First-principles data

crystal & space group & case & method & remark & result \\
\hline
neutral Si–N hydrolysis of Si(OH)₃-NHSi(OH)₃ (Si3N4 cluster model) in water & - & associative reaction in pure water with 3 more waters included explicitly & PBE0-D3(BJ)/SMD//B3LYP-D4 & this method missed its lab check & Gibbs energy of the reactant complex relative to the separated reactants (25 °C) 2.0 kJ/mol; Gibbs energy of the first transition state relative to the separated reactants (Si-O forms, 25 °C) 63.9 kJ/mol; Gibbs energy of the first intermediate relative to the separated reactants (adduct, 25 °C) 59.6 kJ/mol; Gibbs energy of the second transition state relative to the separated reactants (2 H transfers, 25 °C) 63.6 kJ/mol; Gibbs energy of the second intermediate relative to the separated reactants (adduct, 25 °C) 21.3 kJ/mol; Gibbs energy of the third transition state relative to the separated reactants (Si-N breaks, 25 °C) 25.5 kJ/mol \\
amorphous oxide of Ga and Zn in the atomic ratio 1:5 & - & O atom (bonded to 4 Zn; 3.20 Å from the defect) at an O vacancy (charge +2; the missing O was bonded to 1 Ga and 3 Zn; nearest metals Zn at 2.3 Å, Zn at 2.4 Å, Ga at 2.7 Å, Zn at 2.7 Å and Zn at 3.2 Å) & DFT-r2SCAN & not checked against measurements; a learned potential made the glass; without the cell's charged background, about 0.2 eV higher per unit of positive charge; with the core hole its sign may differ & initial-state O 1s binding-energy shift (relative to its element's mean in the defect-free film) 0.42 eV; initial-state O 1s binding-energy shift (relative to the same atom without the defect) 0.32 eV \\
Y adatom defect on a suspended 1T-SnS₂ monolayer & - & - & DFT-HSE06 & depends on the cell's size; not checked against measurements & formation energy when neutral (from hcp Y) -1.63 eV \\
InGaZnO₄ (amorphous, quench rate = 3 K/ps) & - & Zn atom (bonded to 4 O; 3.88 Å from the defect) at interstitial H (charge +1; as a hydroxyl; nearest metals Zn at 2.4 Å, In at 2.6 Å, In at 2.7 Å, Zn at 2.9 Å and Zn at 3.0 Å) & LAK on r²SCAN geometries & such values missed their lab check; a learned potential made the glass & quadrupole coupling C_Q of ⁶⁷Zn 35.5 MHz \\
Si–Si bond-breaking reaction of Si(OH)₃-SiH₃, a cluster model for silicon, with HF plus HCl in water & - & microsolvated by 3 additional H2O, c(preassociated etchant) = 1 mol/L, associative path & ωB97M-V/SMD//B3LYP-D4 & this method missed its lab check & Gibbs energy of the reactant complex relative to the separated reactants (25 °C) 17.2 kJ/mol; Gibbs energy of the first transition state relative to the separated reactants (Si-F forms and H transfer, 25 °C) 59.7 kJ/mol; Gibbs energy of the intermediate relative to the separated reactants (adduct, 25 °C) 44.9 kJ/mol; Gibbs energy of the second transition state relative to the separated reactants (Si-Si breaks and 2 H transfers, 25 °C) 89.3 kJ/mol; Gibbs energy of the product complex relative to the separated reactants (25 °C) -121.7 kJ/mol \\
InAs (space group F-43m) doped with 2.8×10²⁰ cm⁻³ O occupying 1.56% of the As sublattice & - & periodic dopant array, charge state q = 0, cell fixed to the undoped r2SCAN+rVV10 lattice, no SOC & DFT-r2SCAN & not checked against measurements; its carriers are neither clearly free nor bound; the conduction band edge is ill-defined & shift on doping of the lowest level into which the conduction band edge splits -0.349 eV; spectral weight of the lowest level into which the conduction band edge splits 68 %; shift on doping of the second-lowest level into which the conduction band edge splits 0.550 eV; spectral weight of the second-lowest level into which the conduction band edge splits 29 % \\
methylated a-SiO₂ slab modeling SiOCH, bearing 2.8 Si-CH₃ groups and 1.4 OH groups per nm² & - & reaction O-[C3H9Si]* + Ta(NMe2)5 → O-Ta(NMe2)4* + [C3H9Si]NMe2 (Ta(NMe2)5 = pentakis(dimethylamido)tantalum) at a full inhibitor layer of (dimethylamino)trimethylsilane (bound by SiMe3(NMe2) + H* → SiC3H9* + C2H7N; 0.7 per nm²), in-plane cell area 1.45 nm² & HSE06-D3(BJ)//r²SCAN+rVV10 & not checked against measurements; one patch of a glass that a learned potential made; the separated products may be too high; the slab may have a lower form & reaction energy (from the separated reactants to the separated products) -0.52 eV \\
Mo & Im-3m & free-standing 1.1 nm thick (100) film, 7 atomic layers, with 10.1 N atoms/nm² adsorbed in an ordered layer on the top face & RPBE on rescaled r²SCAN geometries & this method missed its lab check on elements' work functions & work function (mean of the top and bottom faces) 3.56 eV \\
interstitial H near the interfaces of the Hf₀.₅Zr₀.₅O₂/SiO₂ stack on Si(001) & - & 1.4 Å into the amorphous Hf0.5Zr0.5O2 from interface 3, the second interface of SiO2 with Hf0.5Zr0.5O2, bonded to 1 O at charge +1, bonded to 1 Hf + 1 Zr at charge -1, Fermi level at the VBM of Si, against H2 molecules & DFT-HSE06 & one site in one model; not converged with the cell's size; not checked against measurements & formation energy (charge -1) 0.58 eV \\
(22-41) twin boundary in MoP with the WC structure & - & - & RPBE & not checked against measurements & grain boundary energy 1.692 J/m² \\
polar orthorhombic (Pca21) ZrO2 with Ge on 6.25% of the cation sites & - & clamped to the polar phase's (001) plane at 0% biaxial strain, in its own lowest orientation, one quasi-random Zr30Ge2O64 cell & HSE06 on r²SCAN+rVV10 geometries & not checked against measurements & energy relative to the polar Pca21 film 0.0 meV per formula unit \\
La,Ta co-doped antipolar orthorhombic Pbca ZrO₂ with 3.12% La and 3.12% Ta on the cation sites & - & stress-free, Zr₃₀LaTaO₆₄ SQS supercell, one configuration & DFT-r2SCAN & not checked against measurements & energy relative to the polar Pca21 phase -10.3 meV per formula unit \\
zinc monoxide & - & Na_Zn-S_O pair, charge +3, atom: O with 1 S at 1.63 Å, 2 Zn at 2.13 to 2.15 Å and 1 Na at 2.29 Å, 1.5 Å from the defect & r²SCAN ΔSCF & such values missed their lab check & core-level O 1s binding-energy shift (relative to the perfect crystal) 2.70 eV; initial-state part of the O 1s shift (relative to the perfect crystal) 2.54 eV; final-state (screening) part of the O 1s shift (relative to the perfect crystal) 0.16 eV \\
clean monoclinic ZrO₂(-111) surface & - & surface Zr atom (bonded to 6 O, and to N of the adsorbate; 0.8 Å below the adsorbate-free surface's top heavy atom) beside intact adsorbed SiMe3(NMe2), areal coverage of 0.75 per square nanometer & r²SCAN ΔSCF on r²SCAN+rVV10 geometries & its lab check passed, but had no case like this; less sure for a transition metal in a compound & core-level Zr 3d5/2 binding-energy shift (relative to the substrate's own line) -0.11 eV; initial-state part of the Zr 3d5/2 shift (relative to the substrate's own line) -0.13 eV; final-state (screening) part of the Zr 3d5/2 shift (relative to the substrate's own line) 0.02 eV \\
metallic silver & Fm-3m, #225 & Ru substituting for Ag at the (111) coherent twin boundary & PBEsol on r²SCAN geometries & not checked against measurements; this method finds another magnetic state & segregation energy (on the site nearest the fault plane, negative if bound) 0.053 eV; segregation energy (on the lowest site near the fault, negative if bound) 0.030 eV \\
Zr₃AlN & Cmcm, #63 & r2SCAN-relaxed structure, a < c < b & DFT-HSE06 & - & ballistic conductance per area (across the (001) plane) 0.388 ×10¹⁵ S/m²; ballistic conductance per area (across the (100) plane) 0.703 ×10¹⁵ S/m²; ballistic conductance per area (across the (010) plane) 0.206 ×10¹⁵ S/m²; ballistic conductance per area (across the (110) plane) 0.677 ×10¹⁵ S/m²; ballistic conductance per area (across the (101) plane) 0.672 ×10¹⁵ S/m²; ballistic conductance per area (across the (011) plane) 0.343 ×10¹⁵ S/m² \\
one adsorbed Fe atom on an Co(0001) substrate & - & - & transition-state theory on RPBE & the same calculation in r2SCAN+rVV10 missed its lab check on barriers; only a scale, as the barrier is under 3 kT & rate per path of hopping in the easiest direction (250 °C) 1.3e+11 s⁻¹; rate per path of hopping in the easiest direction (400 °C) 2.4e+11 s⁻¹ \\
HfO2/SiO2 on Si(001) & - & O atom (bonded to 2 Si at 1.64 Å with an angle of 134°; 3.1 Å from the defect's centre; 0.8 Å into the amorphous SiO2 from the Si/SiO2 interface at the channel's upper face) at interstitial H (charge -1; 2.2 Å into the amorphous SiO2 from the Si/SiO2 interface at the channel's upper face) in a stack & r²SCAN ΔSCF on HSE06 geometries & atoms' shifts narrowly missed their lab check; one small model of the interface; includes a wider rearrangement of the stack & core-level O 1s binding-energy shift (relative to the same atom without the defect) 0.01 eV \\
added Ru atom in a-Y₂Si₂O₇ & - & charge q = +1, EF − E_VBM = Eg/2, mean of the per-cell minimum-energy sites & DFT-r2SCAN & not checked against measurements; a learned potential made the glass & solution energy (against bulk Ru) 3.33 eV; solution energy (against a free Ru atom) -2.94 eV \\
gaseous TiCl3(OSiH3) & - & name: trichloro(siloxo)titanium & binary-encounter-Bethe (BEB) theory on Hartree-Fock orbitals with an ωB97M-V threshold & not checked against measurements; Hartree-Fock's electronic state may differ from DFT's & electron-impact ionization rate coefficient (Maxwellian electrons, kT = 2 eV) 1.8e-16 m³/s; electron-impact ionization rate coefficient (Maxwellian electrons, kT = 3 eV) 2.1e-15 m³/s; electron-impact ionization rate coefficient (Maxwellian electrons, kT = 5 eV) 1.8e-14 m³/s; electron-impact ionization rate coefficient (Maxwellian electrons, kT = 10 eV) 1.1e-13 m³/s \\
α-aluminum(III) oxide & R-3c, #167 & Mgᵢ, defect charge +2, conc. 1E20 cm-3, w/o free-carrier scattering, directional avg. & PBEsol (partly with r²SCAN force constants) + T-matrix and Boltzmann transport & the same calculation in r2SCAN missed its lab check on dopants that give free carriers; the defect's scattering is probably a little low & lattice thermal conductivity at 300 K (with only the defect's force-constant change, as if it had no mass) 30.0 W/(m K) \\
Al(331) surface vacancy (fcc) & - & larger simulation cell, 135 sites, ideal bulk termination & DFT-PBEsol & not checked against measurements & formation energy (against the bulk) 0.13 eV \\
OH-terminated amorphous HfO₂ (6.7 OH nm⁻²) & - & tetrakis(dimethylamido)hafnium adsorbed on a full inhibitor layer of 3-hexyne (bound by hexyne + H* → C6H11*; 2.5 per nm²), less one molecule per cell,, in-plane cell area 1.19 nm² & r²SCAN+rVV10 & not checked against measurements; one patch of a glass that a learned potential made & molecular adsorption energy (negative if bound) -1.03 eV \\
uncovered (0001) face of ruthenium & - & surface Ru atom (bonded to 9 Ru, and to B of the adsorbate; level with the adsorbate-free surface's top heavy atom) beside reacted BCl3 (split into BCl2 (on Ru) and Cl (on Ru)), areal coverage of 0.99 per square nanometer & r²SCAN ΔSCF on r²SCAN+rVV10 geometries & its lab check passed, but had no case like this; other products may be lower & core-level Ru 3d5/2 binding energy (from the Fermi level, calibrated to one measured line) 279.59 eV; core-level Ru 3d5/2 binding-energy shift (relative to the substrate's own line) -0.41 eV; initial-state part of the Ru 3d5/2 shift (relative to the substrate's own line) -0.39 eV; final-state (screening) part of the Ru 3d5/2 shift (relative to the substrate's own line) -0.02 eV \\
ScI₃ adsorbed on Al₃Sc(111) exposing both Al and Sc atoms & - & - & r²SCAN+rVV10//rev-vdW-DF2 & the same calculation in rev-vdW-DF2 missed its lab check & adsorption energy (negative if bound) -3.71 eV; formation energy (against Sc(s), HI(g) and H2(g)) -8.03 eV \\
adsorbed CHCO on Rh(211) & - & - & rev-vdW-DF2 & this method missed its lab check & formation energy (against CH4(g), H2O(g) and H2(g)) 1.91 eV \\
bare TiN(100) slab & - & reaction RuCp2 → C10H9Ru* + H* (by C-H scission, with the H going to the surface's N; RuCp2 = bis(cyclopentadienyl)ruthenium) at a full inhibitor layer of butanethiol (bound by BuSH → C4H9S* + ½ H2; 5.6 per nm²), 10 Pa gas pressure, 1.78 nm² cell & transition-state theory on r²SCAN+rVV10 & not checked against measurements; from a constrained structure, not a true saddle; the inhibitors move aside, over an unknown barrier; the reference layer relaxed to a lower form; with estimated vibrations & log10 of the prefactor of the reaction from the adsorbed state in s⁻¹ (250 °C) 12.8; log10 of the rate constant of the reaction from the adsorbed state in s⁻¹ (250 °C) -50.2 \\
gas-phase reaction e + In(PH₃) → PH₃⁺ + In + 2e & - & - & PBE0-D3(BJ)//ωB97X-D3(BJ) & not checked against measurements & thermochemical threshold energy at 0 K 9.89 eV \\
β-Ga2O3 (C2/m) with Ge on 4.17% of the Ga sites (1.6×10²¹ cm⁻³) & - & periodic array of neutral dopants, site beside 4 O, at the undoped r2SCAN lattice, site symmetry m, no spin-orbit coupling & HSE06 on r²SCAN geometries & not checked against measurements; another form is close in energy, and other methods may prefer it & shift of the valence band edge on doping (aligned at the host's cores) -0.055 eV; spectral weight kept by the valence band edge 97 %; share of the valence band edge on Ge 0.1 %; shift of the conduction band edge on doping (aligned at the host's cores) -0.322 eV; spectral weight kept by the conduction band edge 98 %; share of the conduction band edge on Ge 4.2 % \\
hydrogen-passivated (2×1) reconstruction of the silicon (001) surface, outside the reaction site & - & reaction Si3H8(g) → SiH(SiH3)2* + H* (dissociative adsorption) at the two atoms of one dimer (bare Si and bare Si), in-plane supercell area 2.36 nm² & transition-state theory on HSE06-D3(BJ)//r²SCAN+rVV10 with a ωB97M-V cluster correction & r2SCAN+rVV10 missed its lab check on barriers & log10 of the rate constant of crossing the barrier in s⁻¹ (from the adsorbed state, 800 °C) 11.3; log10 of the rate constant of crossing the barrier in s⁻¹ (from the adsorbed state, 1000 °C) 11.6 \\
Si substituting for Ru at the Σ3 (112)[1-10] symmetric tilt grain boundary in RuAl with the CsCl structure & - & 1 solute atom per 0.87 nm² & RPBE & not checked against measurements & segregation energy from a substitutional site in bulk RuAl (negative if bound) (most stable site) -0.83 eV \\
interstitial H at the coincidence interface of B20 CoSi(001) with bcc Ta(110) & - & area per solute 1.15 nm², surface cell ratio 6:15, relative rotation 1°, residual Ta strain 2.7% / -3.2% & DFT-r2SCAN & this method missed its lab check; an idealized interface, with no sites tried inside the Ta; the host has moments that may be an artifact; the interface was relaxed in a higher electronic state; the conductor would break within itself first & Rice-Wang change in the work of separation per solute atom (negative if embrittling) (solute on the CoSi fracture surface) 0.08 eV; change in the work of separation per area (solute on the CoSi fracture surface) 0.01 J/m² \\